{"compound": "the reactant complex of the gas-phase oxidative addition MoHCp(CO)2 + NH3 → MoH2(NH2)Cp(CO)2", "system": "singlet", "method": "PW6B95-D3(BJ)//ωB97X-D3(BJ)", "remark": "not checked against measurements", "enthalpy at 298 K relative to the separated reactants [kJ/mol]": -119.6}
{"compound": "SiHCl2 adsorbed on Si-terminated ZrSi2(021) (axes c < a < b)", "method": "r²SCAN+rVV10//rev-vdW-DF2", "remark": "the same calculation in rev-vdW-DF2 missed its lab check", "formation energy (against HCl(g), SiH4(g) and H2(g)) [eV]": -2.86}
{"compound": "gaseous VBr3⁺", "system": "doublet, cation of: vanadium tribromide", "method": "ωB97X-D3(BJ)", "harmonic wavenumber (mode 1 of 6 in ascending order) [cm-1]": 28, "harmonic wavenumber (mode 2 of 6 in ascending order) [cm-1]": 78, "harmonic wavenumber (mode 3 of 6 in ascending order) [cm-1]": 79, "harmonic wavenumber (mode 4 of 6 in ascending order) [cm-1]": 282, "harmonic wavenumber (mode 5 of 6 in ascending order) [cm-1]": 486, "harmonic wavenumber (mode 6 of 6 in ascending order) [cm-1]": 486}
{"compound": "non-crystalline InGaZnO4", "system": "In atom (neighbours O at 2.16, 2.17, 2.18, 2.19, 2.21 and 2.21 Å; nearest metal Ga at 2.96 Å; 3.85 Å from the defect) at interstitial H (charge 0; as H on metal; nearest metals Zn at 1.8 Å, Zn at 2.3 Å, In at 3.2 Å, Ga at 3.2 Å and In at 3.3 Å)", "method": "LAK on r²SCAN geometries", "remark": "a learned potential made the glass; the structure isn't a minimum in HSE06; this form is never the stable one in HSE06", "net s spin on the atom (in its PAW sphere) [electrons]": -0.001, "net p spin on the atom (in its PAW sphere) [electrons]": -0.001, "net d spin on the atom (in its PAW sphere) [electrons]": 0.000}
{"compound": "an isolated pair of neutral V and Sb atoms", "system": "lowest electronic state found, relative to the separate atoms", "method": "scalar-relativistic MP2", "remark": "not checked against measurements", "interaction energy (1.2 Å apart) [eV]": 72.17, "interaction energy (1.3 Å apart) [eV]": 47.16, "interaction energy (1.4 Å apart) [eV]": 31.02, "interaction energy (1.5 Å apart) [eV]": 19.93, "interaction energy (1.6 Å apart) [eV]": 12.64, "interaction energy (1.8 Å apart) [eV]": 4.572}
{"compound": "an adlayer of cymene on Ru(10-15)", "system": "1.69 nm² cell, cymene: p-cymene", "method": "rev-vdW-DF2", "work function (2.4 per nm²) [eV]": 3.29, "mean Bader charge per adsorbate (2.4 per nm²) [e]": -0.49}
{"compound": "diamond cubic Si", "space_group": "Fd-3m", "system": "N on Si's site next to Sn on Si's site, in its lowest form at each charge", "method": "r2SCAN", "transition level above valence band (+1/0) [eV]": 0.41, "pressure coefficient of the transition level's height above the valence band (+1/0) [meV/GPa]": 8, "pressure coefficient of the transition level's depth below the conduction band (+1/0) [meV/GPa]": -25}
{"compound": "N2H4(ad) → 2 NH2(ad) on Mo(110) ((CH3)3CN precoverage: 1.7 nm⁻²)", "system": "surface cell area 1.75 nm²", "method": "harmonic transition-state theory on rev-vdW-DF2", "remark": "this method missed its lab check on clean surfaces' barriers; any barrier to entering the layer is left out", "log10 of the reaction probability per collision from the gas (300 °C, if the layer doesn't block it)": 0.0}
{"compound": "wurtzite GaN", "space_group": "P6_3mc", "system": "point defect Ni_i, most stable geometry for each charge state", "method": "HSE06", "remark": "not checked against measurements", "transition level above the valence band top at a hydrostatic volume change of -1.5% (+1/0) [eV]": 2.415, "transition level above the valence band top at a hydrostatic volume change of +1.5% (+1/0) [eV]": 2.347, "transition level above the valence band top at -2% biaxial strain in the (001) plane (+1/0) [eV]": 2.397, "transition level above the valence band top at +2% biaxial strain in the (001) plane (+1/0) [eV]": 2.201, "transition level above the valence band top at -1% strain under uniaxial stress along [100] in the most favourable orientation (+1/0) [eV]": 2.346, "transition level above the valence band top at +1% strain under uniaxial stress along [100] in the most favourable orientation (+1/0) [eV]": 2.338}
{"compound": "O atom loss from gaseous CoO(OH)2 to form Co(OH)2", "method": "PBE0-D3(BJ)//ωB97X-D3(BJ)", "remark": "not checked against measurements", "bond dissociation energy at 0 K [eV]": 2.28}
{"compound": "Co(0001) with a terrace Cl density of 7.1 per nm²", "system": "etch step *CoCl2 + *Cl → CoCl3(g) (the Co is an adatom, and takes Cl from the terrace), 0.84 nm² surface cell", "method": "transition-state theory on rev-vdW-DF2//r²SCAN+rVV10", "remark": "not checked against measurements; the products lie above the transition state", "log10 of the rate constant of crossing the barrier in s⁻¹ (from the start of the path, 25 °C)": 9.3, "log10 of the rate constant of crossing the barrier in s⁻¹ (from the start of the path, 250 °C)": 10.7, "log10 of the rate constant of crossing the barrier in s⁻¹ (from the start of the path, 600 °C)": 11.4}
{"compound": "monoclinic Ga2O3", "system": "nearest-neighbor N_O–H_i pair, charge 0, at a 3-fold site of O, Cs symmetry, atom: the defect's H, with 1 N as neighbours", "method": "r2SCAN", "single-atom (Einstein) wavenumber (stiffest axis, with all other atoms held) [cm-1]": 3105, "single-atom (Einstein) wavenumber (middle axis, with all other atoms held) [cm-1]": 1198, "single-atom (Einstein) wavenumber (softest axis, with all other atoms held) [cm-1]": 1168}
{"compound": "3C-SiC", "space_group": "F-43m", "system": "point defect Ni_Si, spin magnetic moments of 0 and 1 μB in charge states +2 and +1, respectively", "method": "HSE06 + one-dimensional multiphonon theory", "remark": "such values missed their lab check badly, and real capture can be far faster", "direct multiphonon capture cross-section at 300 K (hole capture at charge +1) [cm²]": 9.6e-18, "direct multiphonon capture cross-section at 150 K (hole capture at charge +1) [cm²]": 2.3e-18, "direct multiphonon capture cross-section at 450 K (hole capture at charge +1) [cm²]": 1.7e-17, "direct multiphonon capture coefficient at 300 K (hole capture at charge +1) [cm³/s]": 8.5e-11, "activation energy of the capture cross-section near 300 K (hole capture at charge +1) [eV]": 0.04}
{"compound": "gaseous PbH2", "system": "name: lead dihydride", "method": "B2GP-PLYP-D3(BJ)//ωB97X-D3(BJ)", "remark": "not checked against measurements", "vertical ionization energy [eV]": 9.01, "adiabatic ionization energy (the cation is in loosely held pieces) [eV]": 6.58, "vertical electron affinity [eV]": 0.94, "adiabatic electron affinity [eV]": 0.97, "anion vertical detachment energy [eV]": 0.97}
{"compound": "Al(NMe2)3 adsorbed on amorphous Al2O3 with 7.2 OH per nm²", "system": "undissociated, 0.90 molecules/nm²", "method": "r²SCAN+rVV10", "remark": "one small patch, and a learned potential made the glass; the surface is metastable, as it has a lower form; at best metastable, as a reacted form is lower in r2SCAN+rVV10; a bond of the surface opens", "deformation energy of the surface [eV]": 1.60, "deformation energy of the adsorbate [eV]": 1.91, "interaction energy of the deformed adsorbate and surface [eV]": -5.92, "nonlocal dispersion term of the adsorption energy [eV]": -0.61}
{"compound": "gaseous SnFI⁻", "system": "doublet, anion of: fluoroiodotin", "method": "ωB97X-D3(BJ)", "zero-point energy [eV]": 0.047}
{"compound": "CF3CO adsorbed on Rh(111)", "method": "rev-vdW-DF2", "remark": "this method missed its lab check", "formation energy (against H2O(g), CH4(g), HF(g) and H2(g)) [eV]": 3.63}
{"compound": "gaseous Ga(allyl)", "system": "name: (allyl)gallium", "method": "ωB97X-D3(BJ)", "zero-point energy [eV]": 1.874}
{"compound": "isolated system of one neutral beryllium atom and one neutral tellurium atom", "system": "lowest electronic state found, head-on collision, vs. center-of-mass energy", "method": "scalar-relativistic ωB97M-V", "remark": "not checked against measurements", "distance of closest approach (at 1000 eV) [Å]": 0.3747, "distance of closest approach (at 3000 eV) [Å]": 0.2334}
{"compound": "amorphous 5:1:6 indium-gallium-zinc oxide", "system": "O atom (neighbours Zn at 1.94 Å (which has 4 O), Zn at 2.01 Å (5 O), Zn at 2.04 Å (4 O), In at 2.05 Å (4 O)), sample 4, generated by quenching, no defect introduced, smeared by 1 eV, energy axis anchored to the peak position measured for ZnO", "method": "LAK with a full core hole on r²SCAN geometries", "remark": "such values missed their lab check; a learned potential made the glass", "onset of the O K-edge absorption (where the cross-section reaches 0.25 Mb) [eV]": 531.70, "centroid of the O K-edge absorption (over 528 to 548 eV) [eV]": 538.63, "peak energy of the O K-edge absorption (1st of 3 peaks) [eV]": 535.2, "peak energy of the O K-edge absorption (2nd of 3 peaks) [eV]": 540.5, "peak energy of the O K-edge absorption (3rd of 3 peaks) [eV]": 547.1}
{"compound": "ZrO2 in the antipolar Pbca structure, dual-substituted on the cation sublattice with 6.25% Gd and 6.25% Ta", "system": "unstressed, disorder represented by a single Zr28Gd2Ta2O64 quasirandom cell", "method": "r²SCAN+rVV10", "remark": "not checked against measurements", "energy relative to the polar Pca21 phase [meV per formula unit]": -14.5}
{"compound": "amorphous 1:4:1 indium-gallium-zinc oxide", "system": "O atom (neighbours Ga at 1.82 Å (which has 4 O), Ga at 1.89 Å (4 O), Zn at 2.01 Å (5 O); 3.13 Å from the defect) at an O vacancy holding one H (charge +1; as H on metal; the missing O was bonded to 3 Ga; nearest metals Ga at 1.8 Å, Ga at 2.3 Å, Ga at 2.8 Å, Ga at 3.0 Å and Ga at 3.1 Å)", "method": "r2SCAN", "remark": "not checked against measurements; a learned potential made the glass; without the cell's charged background, about 0.2 eV higher per unit of positive charge; with the core hole its sign may differ", "initial-state O 1s binding-energy shift (relative to its element's mean in the defect-free film) [eV]": -0.24, "initial-state O 1s binding-energy shift (relative to the same atom without the defect) [eV]": -0.21}
{"compound": "the reaction SiH2I2* → SiH2I* + I* on Si-terminated IrSi(011) (axes b < a < c)", "method": "optB88-vdW//rev-vdW-DF2", "remark": "the same calculation in rev-vdW-DF2 missed its lab check; it probably has a faster way to split; the saddle is mainly another motion than the bond's breaking; further bonds break past the saddle", "activation barrier from the adsorbed reactant [eV]": 0.23, "energy of the transition state relative to the gas-phase reactant [eV]": -0.57}
{"compound": "reaction Ti(GeH3)Cl3(g) → TiCl3(g) + GeH3(g)", "method": "B2GP-PLYP-D3(BJ)//ωB97X-D3(BJ)", "remark": "not checked against measurements", "bond dissociation energy at 0 K [eV]": 1.88}
{"compound": "monoclinic ZrO2", "space_group": "P21/c", "system": "C on O's site next to Nb on Zr's site, charge -1, at a 4-fold site of O, C1 symmetry", "method": "HSE06 at r²SCAN's lattice", "bond length C-Nb (at the defect) [Å]": 1.917}
{"compound": "cubic Ta", "space_group": "Im-3m", "system": "isolated [100] nanowire with a diameter of 1.32 nm, made, 25 atoms per unit cell", "method": "RPBE on rescaled r²SCAN geometries", "remark": "functionals differ widely on its moments", "density of states at the Fermi level [states/(eV atom)]": 1.48}
{"compound": "monoclinic HfZrO4", "space_group": "P2_1", "system": "point defect H_O, ordered alloy, 2a site coordinated by 2 Zr, 1 Hf and 1 O at an average distance of 2.21 Å", "method": "r²SCAN with HSE06 band edges", "remark": "the carriers may be the host's own; a charge may not be stable; the host's gap may be too narrow; the carriers probably lie mostly on the host's atoms; this method missed its lab check", "transition level above valence band (+1/0) [eV]": 4.83, "transition level below conduction band (+1/0) [eV]": 0.87, "transition level above valence band (0/-1) [eV]": 4.84, "transition level below conduction band (0/-1) [eV]": 0.87}
{"compound": "Si(SH) + F⁻ channel of DEA to gaseous SiF(SH)", "method": "PBE0-D3(BJ)//ωB97X-D3(BJ)", "remark": "not checked against measurements", "thermochemical threshold energy at 0 K [eV]": 2.69}
{"compound": "methylated amorphous SiO2 as a model for SiOCH, with 2.8 Si–CH3 nm⁻² and 1.4 OH nm⁻²", "system": "RuO4 adsorbed on a full inhibitor layer of methanesulfonic acid (bound by MeSO3H + OH* → CH3SO3* + H2O; 0.7 per nm²), 1.45 nm² supercell", "method": "HSE06-D3(BJ)//r²SCAN+rVV10", "remark": "not checked against measurements; one patch of a glass that a learned potential made; the slab may have a lower form", "molecular adsorption energy (negative if bound) [eV]": -0.62}
{"compound": "isolated system of one neutral neon atom and one neutral yttrium atom", "system": "most stable electronic state found, E = 0 for the dissociated atoms", "method": "scalar-relativistic LDA", "remark": "not checked against measurements", "interaction energy (3 Å apart) [eV]": -0.011, "interaction energy (3.25 Å apart) [eV]": -0.026}
{"compound": "monoclinic (P21/c) HfO2 with La on 12.5% of the cation sites and compensating vacancies on 3.12% of the O sites, with the dopants clustered on neighbouring sites", "system": "relaxed lattice, Hf28La4O62 simulation cell", "method": "r²SCAN+rVV10", "effective coordination number of La": 6.4, "mean bond length of La [Å]": 2.392, "effective coordination number of Hf": 6.4, "mean bond length of Hf [Å]": 2.119, "effective coordination number of O": 3.2, "mean bond length of O [Å]": 2.136}
{"compound": "gaseous La(OMe)2", "system": "name: dimethoxolanthanum", "method": "ωB97M-V without VV10//ωB97X-D3(BJ)", "dipole moment [D]": 0.64}